{"compound": "hexagonal MoTe2", "system": "Ge(Mo) center", "method": "r2SCAN+rVV10", "shortest Ge–Te separation, defect charge +2 [Å]": 2.69, "displacement of Ge from the lattice site in charge state +2 [Å]": 1.07, "shortest Ge–Te separation, defect charge 0 [Å]": 2.69, "displacement of Ge from the lattice site in charge state 0 [Å]": 0.95, "shortest Ge–Te separation, defect charge -1 [Å]": 2.68, "displacement of Ge from the lattice site in charge state -1 [Å]": 0.88}